(11-20)-oriented Zn3CdMgTe5 surface in #160, 8.8 Å film
functional: DFT (r2SCAN)
ionization potential: 5.61 eV

AlPd2Pt in #69, Pb_{Al}, 1 in 8
functional: r²SCAN+rVV10
density of states within about 0.4 eV of the Fermi energy: 0.533 states/eV per atom

(10-10)-oriented MnSrCs2Br6 surface in #164, 20.0 Å film
functional: hybrid DFT (HSE06)
average distance from each atom to its closest neighbor: 2.950 Å
height difference between the highest and lowest nuclei in the film: 18.15 Å
smallest interatomic separation: 2.698 Å

(10-10)-oriented Ga3RhSc2 surface in #194, 4.5 Å film
functional: PET-OMat-S (machine-learned potential)
surface energy: 1.13 J/m²